[r²SCAN] Li2EuHfF8 [I-4, tetragonal]: density of states effective mass for electrons = 24 mₑ, effective conduction band density of states (300 K) = 3e+21 per cm³, energy separation to the next conduction band of the same spin = 0.47 eV, spin splitting between the conduction band edges = 0.00 eV, energy separation to the next valence band of the same spin = 0.02 eV
[r²SCAN] Lu5In3O [I4/mcm, tetragonal]: E_form = -1.13 eV/atom